Task: estimate the DFT (PBEsol) result for V5Au (space group Cmmm).
Answer: Θ_D (elastic) 402.6 K

Q: What does DFT (PBEsol) give for rhombohedral SnBa₃S₄O (space group #160)?
A: The Θ_D (elastic) is 185.4 K.

Task: estimate the DFT (PBEsol) result for MgHg2Zn3S6 (space group Cm).
Answer: Θ_D (elastic) 254.6 K

Task: estimate the GFN1-xTB (tight binding) result for hexagonal Ge₃C (space group #186).
Answer: Θ_D (elastic) 311.8 K